crystal; symmetry; system; theory; remark; result
Cl-doped 2H-MoSe2 (P63/mmc) with 2.08% of Se sites substituted (6.7×10²⁰ cm⁻³); -; no SOC, bulk layered, periodic neutral dopants at the undoped r2SCAN+rVV10 lattice constants, 3m site; r2SCAN on r2SCAN+rVV10 geometries; "not checked against measurements; another form is close in energy, and other methods may prefer it"; "magnetic moment per dopant atom 0.61 μB; Cl magnetic moment 0.02 μB; magnetic moment on the ligands of Cl 0.50 μB"
elementary step CHCHCHCHCCHCH* + O* → CHCHCCHCHCHC* + OH* on Rh(100); -; -; harmonic transition-state theory on optB88-vdW//rev-vdW-DF2; the same calculation in rev-vdW-DF2 missed its lab check on barriers; "log10 of the forward rate constant in s⁻¹ at 200 °C, per site at unit coverages 4.2; log10 of the forward rate constant in s⁻¹ at 300 °C, per site at unit coverages 5.6; log10 of the forward rate constant in s⁻¹ at 400 °C, per site at unit coverages 6.6; log10 of the site-normalized backward rate constant in s⁻¹ at unit coverages, 300 °C 4.1"
short-circuited Pt(111)/wurtzite Al0.67Sc0.33N(0001)/Pt(111) capacitor; -; 8 cation planes thick, ordered alloy with zigzag chains of the rarer cation, fcc Pt strained to fit the film, single domain, with In in place of all the outermost cations at its top interface, polarized toward the top interface; RPBE on r2SCAN+rVV10 geometries; "not checked against measurements; a band edge is near the Fermi level in r2SCAN+rVV10, so carriers may spill into the film"; Φ_n(top interface) − Φ_n(stoichiometric top interface) 1.03 eV
single iridium atom on the (100) face of iron; -; -; RPBE; -; "shortest adatom–Fe bond length at the global-minimum site 2.46 Å; elevation above the unadsorbed surface's outermost atom at the energetically lowest site 1.46 Å; Bader charge at the lowest-energy site -0.84 e; adatom local spin magnetic moment, magnitude, by Hirshfeld analysis at the energetically most favourable site 1.32 μB"
elementary step *SiCl2N(CH3)2 → *SiClN(CH3)2 + *Cl over Sc/Si-terminated ScSi(010) (lattice parameters ordered c < a < b); -; -; optB88-vdW//rev-vdW-DF2; not checked against measurements; surface reaction energy ΔE, each adsorbate in its own cell -0.50 eV
amorphous HfO2 with 6.7 OH per nm²; -; "Cl atom (bonded to Si; accepting 2 H bonds from O) of intact adsorbed SiH3Cl, coverage 0.84 per nm²"; r2SCAN+rVV10; "one small patch, and a learned potential made the glass; at best metastable, as a reacted form is lower"; "bond distance R(Cl–Si) 2.28 Å; length of the shortest hydrogen bond accepted from O (H to acceptor) 2.33 Å; Δz above the uppermost heavy atom of the adsorbate-free surface 0.6 Å"
Cr at the Σ19 (116)[1-10] symmetric tilt grain boundary in bcc Mo; -; 1 solute atom per 0.61 nm²; DFT (PBEsol); the same calculation in r2SCAN missed its lab check; E_seg,min (from a bulk Mo substitutional site, negative if bound) -0.98 eV
ordered Ga0.25Al0.75P; P-43m, No. 215; Ga-site Fe, ordered alloy; r2SCAN with HSE06 band edges; "less sure for a partly filled d or f shell; this method missed its lab check"; "transition level ε(0/1−) measured from the VBM 1.38 eV; transition level ε(0/1−) measured down from the CBM 0.93 eV"
Si(111), with one H on each top Si atom, then modified (added HCl: 2.6 per nm²); -; recoil ejection of Cl from the surface, kick along the outward normal to the Cl atom, which has 1 Cl-Si bond to the surface and is outermost, 1.15 nm² cell at 0 K, one trajectory after a recoil of 3.997 eV, the departing fragment being the kicked atoms with any ligands that hung on them, less any that have broken away; r2SCAN molecular dynamics; -; normal kinetic energy of the departing fragment at 281.07 fs 0.28 eV
amorphous InGaZnO_x (In/Ga/Zn molar ratio 3/1/1); -; "O atom (bonded to 3 In; 3.83 Å from the defect) at an O vacancy holding one H (charge -1; as H on metal; the missing O was bonded to 2 In and 2 Zn; nearest metals Zn at 1.7 Å, In at 2.2 Å, Zn at 2.3 Å, In at 2.6 Å and Zn at 3.7 Å)"; LAK on r2SCAN geometries; "such values missed their lab check; a learned potential made the glass; it may ionize in a larger cell; metals trap two of the electrons, and in HSE06 such forms are almost never as stable as charge +1"; ¹⁷O quadrupole coupling C_Q (eQV_zz/h) 4.93 MHz
reactant complex of the gas-phase abstraction Al(CH3CH(CH3)O)(CH3)2 + CF3 → Al(CH3CH(CH2)O)(CH3)2 + CHF3; -; doublet spin state; ωB97M-V//ωB97X-D3(BJ); not checked against measurements; ΔH_298 with respect to the isolated reactants -13.1 kJ/mol
gas-phase dissociative electron attachment e⁻ + MgCp(SiMe3) → Mg(SiMe3) + Cp⁻; -; -; PBE0-D3(BJ)//ωB97X-D3(BJ); not checked against measurements; reaction threshold energy from thermochemistry at 0 K 1.76 eV
decomposition of SiH4* to SiH3* + H* over Ni/Si-terminated NiSi(111) in the presence of preadsorbed atomic chlorine (6.9 atoms/nm²); -; surface cell area 1.16 nm²; r2SCAN+rVV10//rev-vdW-DF2; "the same calculation in rev-vdW-DF2 missed its lab check on clean surfaces' barriers; the layer rearranges into a higher form than its reference, and a lower one may exist"; E_a of the reverse step, with the products adsorbed apart as the reference 0.70 eV
second transition state in the aqueous oxidation of the Si-H bond of Si(SiH3)2F-H (a cluster model of silicon) by H2O2 with F⁻; -; "3 further explicit waters, etchant at 1 mol/L, its parts already together, multistep oxidation; at this point: H-O forms, Si-H breaks, O-O breaks and H transfer"; B3LYP-D4/C-PCM; -; "Si(central)–H(leaving) bond length 1.604 Å; imaginary frequency magnitude 745 cm^-1"
amorphous SiO2 with 4.1 OH/nm²; -; "band of the Si-O stretch of OH bonded to Si (mixed with the bend of OH bonded to Si; motion of the slab's own bonds; the highest in wavenumber of 3 such; one mode per cell) at the reacting site after the step O-H* + SiMe3Cl → O-SiMe3* + HCl, cell area 1.5 nm²"; DFT (PBEsol); "such values missed their lab check in r2SCAN+rVV10; one small patch, and a learned potential made the glass; the product may have lower forms"; harmonic vibrational frequency 1059 cm^-1
ZnGaInO4; P2/m, No. 10; O self-interstitial complexed with the O self-interstitial, cation-ordered structure, total magnetic moment 0 μB for q = 0 and 1 μB for q = -1, metastable configuration at q = 0; DD-r2SCAN; "a lower electronic state was found; it has rearranged away from the named sites; one charge is never the lowest (negative U); the pair isn't bound at some charges; one vibration describes it poorly; such barriers missed their lab check, and real ones can be far lower"; "classical electron-capture energy barrier from the crossing of the configuration-coordinate curves, initial charge 0 0.80 eV; ΔE_b for hole capture, q = -1 (classical, from potential energy curves along the configuration coordinate) 0.03 eV"
pristine surface of amorphous Al2O3; -; "Cl atom (bonded to Zr; 1.7 Å above the adsorbate-free surface's top heavy atom) of intact adsorbed ZrCl4, adsorbed at an areal density of 0.90/nm²"; HSE06 ΔSCF on r2SCAN+rVV10 geometries; "not checked against measurements; one small patch, and a learned potential made the glass; at best metastable, as a reacted form is lower"; Cl 2p3/2 binding energy shift relative to Cl bonded to Zr in gas-phase ZrCl4 -1.31 eV
IrSi; Pnma, No. 62; freestanding 1.88 nm thick membrane with (001) surface orientation, made, atomic layers: 24, termination: Si on Ir (both surfaces), as-cut outer layer spacing: 0.89 Å; RPBE on rescaled r2SCAN geometries; -; electronic density of states at the Fermi energy, N(E_F) 0.437 states/(eV atom)
lone Pd adatom at a square-microfaceted A step on Os(0001); -; -; transition-state theory on r2SCAN+rVV10; this method missed its lab check on barriers; "terrace hopping rate per path at 25 °C 1.5e+08 s⁻¹; terrace hopping rate per path at 100 °C 1e+09 s⁻¹; terrace hopping rate per path at 250 °C 9.1e+09 s⁻¹; terrace hopping rate per path at 400 °C 3.1e+10 s⁻¹"
homogeneous gas-phase protolytic reaction between SiH2IOH and H2O producing SiH2(OH)2 and HI; -; -; CCSD(T)//ωB97X-D3(BJ); "the same calculation in ωB97M-V missed its lab check on activation energies; its basis overbinds saddles with such heavy atoms, so the barrier is probably too low"; activation enthalpy ΔH‡ at 298 K for the singlet pathway from isolated reactants 49.0 kJ/mol
the reaction CH3CH(CH3)OH* → CH3C(CH3)OH* + H* on Ir(111) precovered with 2.5 Me-amd per nm²; -; 1.61 nm² cell, Me-amd: N,N'-dimethylacetamidinate; r2SCAN+rVV10//rev-vdW-DF2; the same calculation in rev-vdW-DF2 missed its lab check on clean surfaces' barriers; activation energy from the adsorbed reactant 0.90 eV
non-crystalline In-Ga oxide of metal composition In:Ga = 1:2; -; Ga atom (bonded to 5 O at 1.86 to 2.02 Å), pristine structure from quench run 3; r2SCAN meta-GGA; "such values missed their lab check; a learned potential made the glass"; "quadrupole interaction constant C_Q of the ⁷¹Ga nucleus 26.3 MHz; asymmetry parameter of the nuclear quadrupole interaction 0.78"
gas-phase reaction RuCl3 → RuCl2 + Cl; -; -; a collision-limit estimate on CCSD(T)//PBE0-D3(BJ) with Lindemann falloff; "not checked against measurements; the program warned about an electronic state; spin-orbit coupling is treated only roughly"; log10 of the upper-bound first-order rate constant (s⁻¹) at 300 °C under 100 Pa of N2 -8.0
zincblende GaP; F-43m, No. 216; Ga-site Cr, charge 0, spin 3/2, about C3v symmetry, nucleus: Ga with 4 P at 2.36 to 2.38 Å, 3.83 Å from the atom with the most spin, mean of 6 alike; DD-PBE0 on HSE06 geometries; the isotropic part lacks core polarization; "⁶⁹Ga isotropic hyperfine coupling 24.2 MHz; dipolar hyperfine coupling T(⁶⁹Ga) (A∥ = A_iso + 2T) 0.66 MHz"